Within optB88-vdW//rev-vdW-DF2, the splitting of adsorbed MoF into molybdenum and fluorine adatoms on the (110) face of molybdenum already covered with 8.9 carbon atoms per square nanometer (1.12 nm² cell) (remark: the same calculation in rev-vdW-DF2 missed its lab check on clean surfaces' barriers; the surface itself rearranges; the layer rearranges into a higher form than its reference, and a lower one may exist; the layer has a lower arrangement that the search missed; the barrier may be too high, as the path starts above the reactants' lowest state; may include a further rebuilding of the surface; the barrier may be too low, as DFT didn't follow the whole path) is found to have an activation energy (Ea) relative to the adsorbed reactant state of 0.90 eV.
Within rev-vdW-DF2, the reaction Ru(EtCp)2* → Ru(EtCp)* + (EtCp)* on Ru(0001) precovered with 5.0 O per nm² (1.59 nm² cell) (remark: this method missed its lab check on clean surfaces' barriers; a lower path, on which other bonds change too, may exist; the path may rise further; only an estimate, as no saddle converged) is found to have an activation energy (Ea) relative to the adsorbed reactant state of 1.75 eV.
*C2H5 → *CH3CH + *H on C54-TiSi2(111) (Si-terminated) was studied in RPBE//rev-vdW-DF2, where its activation energy (Ea) relative to the adsorbed reactant state equals 0.97 eV.
the dissociation of adsorbed Ta(NH2)F3 to adsorbed TaF3 and NH2 on N-terminated ε-TaN(10-11) was studied in optB88-vdW//rev-vdW-DF2 (remark: the same calculation in rev-vdW-DF2 missed its lab check), where its activation energy (Ea) relative to the adsorbed reactant state equals 0.70 eV.
Within r²SCAN+rVV10//rev-vdW-DF2, the reaction NiCp2* → Ni(cyclo[CCHCHCHCH])(Cp)* + H* on Ni/Si-terminated NiSi(111) precovered with 1.9 (Cp) per nm² (1.54 nm² cell) (remark: the same calculation in rev-vdW-DF2 missed its lab check on clean surfaces' barriers) is found to have an activation energy (Ea) relative to the adsorbed reactant state of 0.84 eV and a transition-state energy relative to that on the clean surface, both referenced to the gas phase of 0.40 eV.
Within rev-vdW-DF2, the elementary step SiCl2(CH3)2* + * → SiCl(CH3)2* + Cl* on Ir(111) (remark: this method missed its lab check) is found to have an activation energy (Ea) relative to the adsorbed reactant state of 0.49 eV and a TS energy vs. gas-phase reactant of -0.08 eV.
Within r²SCAN+rVV10//rev-vdW-DF2, the dissociation of adsorbed Cp into adsorbed cyclo[CCHCHCHCH] and an adsorbed H atom on Rh(111) (remark: the same calculation in rev-vdW-DF2 missed its lab check; the slab's lower magnetic state isn't used) is found to have an activation energy (Ea) relative to the adsorbed reactant state of 1.16 eV.
Within r²SCAN+rVV10//rev-vdW-DF2, the reaction SiClOC(CH3)(CHC(CH3)(O))* → acac* + SiCl* on Si-terminated NiSi2(111) (acac: acetylacetonate) (remark: the same calculation in rev-vdW-DF2 missed its lab check) is found to have an activation energy (Ea) relative to the adsorbed reactant state of 1.36 eV.
Within optB88-vdW//rev-vdW-DF2, the reaction cyclo[CH(SiI)CHCHCHCH]* → cyclo[CH(Si)CHCHCHCH]* + I* on Si-terminated MnP-type RhSi(011) (axes b < a < c) (remark: the same calculation in rev-vdW-DF2 missed its lab check; the saddle has no imaginary mode on a rigid slab) is found to have an activation energy (Ea) relative to the adsorbed reactant state of 0.45 eV.
Within rev-vdW-DF2, the reaction Mo((CH3)3CN)2(CH3NCH2)(N(CH3)2)* → Mo((CH3)3CN)2(N(CH3)2)* + CH3NCH2* on Si-terminated Mo3Si(110) (remark: this method missed its lab check; the barrier may be too low, as DFT didn't follow the whole path) is found to have an activation energy (Ea) relative to the adsorbed reactant state of 0.36 eV.
dissociation of adsorbed SiFI into SiI* and F* on Si-terminated NbSi2(10-12) was studied in optB88-vdW//rev-vdW-DF2 (remark: the same calculation in rev-vdW-DF2 missed its lab check; the surface itself rearranges), where its activation energy (Ea) relative to the adsorbed reactant state equals 0.38 eV.
cyclo[CH2CH2CH2CH2CHCH](ads) → cyclo[CH2CH2CH2CHCHCH](ads) + H(ads) over Si-terminated Mo5Si3 (110) was studied in RPBE//rev-vdW-DF2, where its activation energy (Ea) relative to the adsorbed reactant state equals 0.97 eV and its TS energy vs. gas-phase reactant equals 0.64 eV.
the reaction Ni(CH3N(CH3)CH2C(CH3)O)* → Ni* + CH3N(CH3)CH2C(CH3)O* on Al/Ni-terminated NiAl(110) was studied in rev-vdW-DF2 (remark: this method missed its lab check), where its activation energy (Ea) relative to the adsorbed reactant state equals 1.00 eV.
Within rev-vdW-DF2, the elementary step CH2CH* → CH2C* + H* on the Al-terminated (110) surface of γ-TiAl (remark: this method missed its lab check) is found to have an activation energy (Ea) relative to the adsorbed reactant state of 0.31 eV.
Within rev-vdW-DF2, the decomposition Si2Cl6* → SiCl2SiCl3* + Cl* over Si-terminated PtSi(011), indexed with b < a < c (remark: this method missed its lab check) is found to have an activation energy (Ea) relative to the adsorbed reactant state of 0.41 eV and a TS energy vs. gas-phase reactant of -0.10 eV.
CH3N(CH)CH3(ads) → CH3N(C)CH3(ads) + H(ads) on CoAl(110) with mixed Al/Co termination was studied in rev-vdW-DF2 (remark: this method missed its lab check; the saddle is mainly another motion than the bond's breaking), where its activation energy (Ea) relative to the adsorbed reactant state equals 0.16 eV.
Within RPBE//rev-vdW-DF2, RhCl2(ads) → RhCl(ads) + Cl(ads) on RhAl(110) with mixed Al/Rh termination is found to have an activation energy (Ea) relative to the adsorbed reactant state of 0.33 eV.
Within optB88-vdW//rev-vdW-DF2, the formation of MoO2(NH2)Br2* and H* from MoO2(NH3)Br2* on the Mo/N-terminated β-Mo2N(001) slab (remark: the same calculation in rev-vdW-DF2 missed its lab check; a much lower path may exist) is found to have an activation energy (Ea) relative to the adsorbed reactant state of 1.95 eV.
Within r²SCAN+rVV10//rev-vdW-DF2, decomposition of surface-bound CH3CH2CH3 to CH3CH2CH2* and H* on Ru/Si-terminated CsCl-type RuSi (110) (remark: the same calculation in rev-vdW-DF2 missed its lab check) is found to have an activation energy (Ea) relative to the adsorbed reactant state of 1.07 eV and a TS energy vs. gas-phase reactant of 0.64 eV.
the elementary step CF2* + * → CF* + F* on Cu(111) was studied in RPBE//rev-vdW-DF2, where its activation energy (Ea) relative to the adsorbed reactant state equals 0.80 eV.
Within r²SCAN+rVV10//rev-vdW-DF2, the elementary step WI2* + * → WI* + I* on W(110) (remark: the same calculation in rev-vdW-DF2 missed its lab check; a bond is so stretched that an adsorbate may be little more than its pieces; the path may not begin at the reactant's pose) is found to have an activation energy (Ea) relative to the adsorbed reactant state of 0.41 eV.
Within RPBE//rev-vdW-DF2, *SiI2OH → *SiIOH + *I on t-MoSi2(112) (tetragonal phase, Si-terminated) is found to have an activation energy (Ea) relative to the adsorbed reactant state of 0.12 eV.
Within r²SCAN+rVV10//rev-vdW-DF2, the reaction Pt(MeCp)(CH3)* → Pt(MeCp)* + CH3* on Pt(111) (remark: the same calculation in rev-vdW-DF2 missed its lab check) is found to have an activation energy (Ea) relative to the adsorbed reactant state of 0.59 eV.
Within r²SCAN+rVV10//rev-vdW-DF2, CH3CH(ads) → CH2CH(ads) + H(ads) on Al3Sc(111) with mixed Al/Sc termination (remark: the same calculation in rev-vdW-DF2 missed its lab check) is found to have an activation energy (Ea) relative to the adsorbed reactant state of 1.16 eV.
Ti(NH2)(HF)F2(ads) → Ti(NH2)F2(ads) + HF(ads) on mixed-terminated (N/Ti) TiN(100) was studied in r²SCAN+rVV10//rev-vdW-DF2 (remark: the same calculation in rev-vdW-DF2 missed its lab check; freeing the products takes more than this barrier; a reactant or product has no intact minimum), where its activation energy (Ea) relative to the adsorbed reactant state equals 0.23 eV.
Within rev-vdW-DF2, the surface reaction Si3H8(a) → SiH3SiH2(a) + SiH3(a) over Si-terminated IrSi(011) (axes b < a < c) (remark: this method missed its lab check; it probably has a faster way to split; only an estimate, as no saddle converged) is found to have an activation energy (Ea) relative to the adsorbed reactant state of 0.00 eV and a TS energy vs. gas-phase reactant of -0.60 eV.
Within optB88-vdW//rev-vdW-DF2, the reaction star-C4* → CCC* + C* on Co/Si-terminated CoSi(100) (star-C4: three bare carbon atoms around a fourth) (remark: the same calculation in rev-vdW-DF2 missed its lab check) is found to have an activation energy (Ea) relative to the adsorbed reactant state of 1.44 eV.
Within r²SCAN+rVV10//rev-vdW-DF2, OH* → H* + O* on Al/Ir-terminated IrAl(110) (remark: the same calculation in rev-vdW-DF2 missed its lab check) is found to have an activation energy (Ea) relative to the adsorbed reactant state of 0.96 eV.
the dissociation of SiH2N(C(CH3)(NCH3))(CH3)* into Me-amd* and SiH2* on Ni(111) (Me-amd: N,N'-dimethylacetamidinate) was studied in optB88-vdW//rev-vdW-DF2 (remark: the same calculation in rev-vdW-DF2 missed its lab check), where its activation energy (Ea) relative to the adsorbed reactant state equals 0.33 eV.
decomposition of adsorbed CH2OH to adsorbed CH2 and adsorbed OH on Al-terminated θ-CuAl2(001) was studied in optB88-vdW//rev-vdW-DF2 (remark: the same calculation in rev-vdW-DF2 missed its lab check), where its activation energy (Ea) relative to the adsorbed reactant state equals 0.48 eV.
Within r²SCAN+rVV10//rev-vdW-DF2, CH4* → CH3* + H* on Si-terminated HfSi(210) (b < c < a) (remark: the same calculation in rev-vdW-DF2 missed its lab check) is found to have an activation energy (Ea) relative to the adsorbed reactant state of 1.16 eV and a TS energy vs. gas-phase reactant of 0.80 eV.
dissociation of adsorbed SiClCH3 into SiCH3* and Cl* on Si-terminated TaSi2(10-12) was studied in optB88-vdW//rev-vdW-DF2 (remark: the same calculation in rev-vdW-DF2 missed its lab check), where its activation energy (Ea) relative to the adsorbed reactant state equals 0.37 eV.